DFT results

Task: estimate the DFT (PBEsol) result for the (10$\bar{1}$0) facet of Hf1 Ru3 Zr2 (P$\bar{3}$m1, No. 164) (7.9 Å film).
Answer: workfunction 3.7 eV

Q: What does HSE06 hybrid DFT give for the (11$\bar{2}$0) facet of Al3 In1 P2 Sb2 (R3m, No. 160) (8.4 Å film)?
A: The γ$_{surf}$ is 0.6 J/m2.

Q: What does HSE06 hybrid DFT give for Ba2 Si3 (Cmcm, No. 63) (remark: doubtful: it includes the strain energy of another functional's geometry)?
A: The formation energy per atom is -0.4 eV atom⁻¹.

Task: estimate the r2SCAN+SOC result for a neutral C-site vacancy in 312 MAX phase Hf$_3$C$_2$Sn (36-atom cell, from the pure elements) (remark: doubtful: it includes the strain energy of another functional's geometry).
Answer: E$_{form}$ 3.3 eV

Task: estimate the r2SCAN meta-GGA result for the (11-20) surface of hexagonal La2O2S (P-3m1) (4.0 Å film).
Answer: electron affinity 1.5 eV

Experimentally, S1 Sn1 (Pnma) has an electron affinity of 3.65 eV (single crystal, 300 K, XPS and IPES).
Q: What does DFT-LDA give for the (001) facet of S1 Sn1 (P4/nmm, No. 129) (17.2 Å film)?
A: The electron affinity is 3.7 eV.

Q: What does r2SCAN+SOC give for the (11$\bar{2}$0) facet of Ba1 P2 Pd2 Sr1 (P$\bar{3}$m1, No. 164) (6.2 Å film)?
A: The D(E) averaged from about 0.2 eV below to about 0.2 eV above E$_F$ is 0.813 states/eV per atom.

Task: estimate the rev-vdW-DF2 result for the (110) facet of As1 Ba1 Cu1 (I4$_1$md, No. 109) (6.2 Å film).
Answer: VBM depth below vacuum 3.4 eV

Q: What does MACE-MPA-0 (machine-learned potential) give for NbW2S3Te2Se (Cm) (remark: doubtful: it includes the strain energy of another functional's geometry)?
A: The mixing energy relative to NbW$_2$S$_3$Te$_3$ and NbW$_2$S$_3$Se$_3$ in the Cm structure is 11.81 meV atom⁻¹.

Task: estimate the r2SCAN+D3(BJ) result for the (100) facet of Nb1 O4 Ti1 (Pmma, No. 51) (5.8 Å film).
Answer: highest spin magnetic moment among all atomic sites 0.242 μ_B

Q: What does r2SCAN+SOC give for an Al-for-Cd substitution in Cd1 Cu1 Na1 S2 (P3m1, No. 156) (1 in 9) (remark: doubtful)?
A: The substitution energy E$_{sub}$ is 0.2 eV.

Task: estimate the BEEF-vdW result for the (100) facet of Bi2 O2 Se1 (C2/c, No. 15) (16.5 Å film) (remark: doubtful: it includes the strain energy of another functional's geometry).
Answer: γ$_{surf}$ 0.2 J/m2

Task: estimate the HSE06@PBE result for the (010) surface of NaMoO3F (P21/m) (3.7 Å film).
Answer: calculated direct band gap 5.722 eV

Q: What does r2SCAN meta-GGA give for the (100) surface of Zr2ZnN (Cmcm) (8.1 Å film)?
A: The γ$_{surf}$ is 2.1 J/m2.

Task: estimate the r2SCAN meta-GGA result for a Lu-for-Y substitution in Cu2 Mg1 Y2 (P4/mbm, No. 127) (12.5% Lu).
Answer: D(E) averaged from about 0.4 eV below to about 0.4 eV above E$_F$ 0.819 states/eV per atom

Task: estimate the PET-MAD-S 1.6 (machine-learned potential) result for Ta2Ir2AlSb (I-42d).
Answer: volume per atom 19 Å³/atom

Q: What does MS-PBEl give for a neutral B vacancy (site 1 of 2) in Ga4B2As5Sb (P3m1) (36-atom cell) (remark: doubtful: the moment doesn't fit the electron count, so bands are partly filled on this k-mesh)?
A: The net spin magnetization integrated over the cell is 1.375 μ_B and the highest spin magnetic moment among all atomic sites is 0.131 μ_B.

Q: What does BEEF-vdW give for a (001) slab of Mn1 Ni2 (about 11 Å thick ({100} on the underlying cubic axes))?
A: The D(E) averaged from about 0.2 eV below to about 0.2 eV above E$_F$ is 0.966 states/eV per atom, the spin polarization around the Fermi energy is 19.58 % and the highest spin magnetic moment among all atomic sites is 3.720 μ_B.

Q: What does r2SCAN meta-GGA give for the (11$\bar{2}$0) facet of C1 N1 Nb2 (P6$_3$/mmc, No. 194) (4.7 Å film)?
A: The mean nearest-neighbour (NN) spacing is 2.103 Å, the slab thickness d between the centres of the outermost atoms is 3.076 Å and the min. internuclear distance is 2.066 Å.

Q: What does HSE06+D3 give for neutral S on the Pt site in Hf1 Pt1 S6 Ti1 (P3m1, No. 156) (36-atom cell)?
A: The mean radial displacement of the defect's first coordination shell (positive outward) is 0.051 Å and the largest host-atom relaxation distance is 0.067 Å.

Task: estimate the HSE06 hybrid DFT result for a neutral Ir-site vacancy in Ir1 Ni3 Y2 (R$\bar{3}$m, No. 166) (24-atom cell, from the pure elements) (remark: doubtful: it includes the strain energy of another functional's geometry).
Answer: E$_{form}$ 3.2 eV

Q: What does HSE06 hybrid DFT give for the (101) facet of Ir2 Sc3 Zn1 (P4/mmm, No. 123) (9.1 Å film) (remark: doubtful: it includes the strain energy of another functional's geometry)?
A: The γ$_{surf}$ is 2.1 J/m2.

Task: estimate the HSE06 hybrid DFT result for the (110) facet of La2 O1 Se2 (Cmc2$_1$, No. 36) (8.0 Å film).
Answer: electron affinity 2.6 eV

Task: estimate the DFT (PBEsol) result for a Sc-for-Sr substitution in O8 Sr6 Ti1 (Fm$\bar{3}$m, No. 225) (1 in 12).
Answer: substitution energy E$_{sub}$ 0.3 eV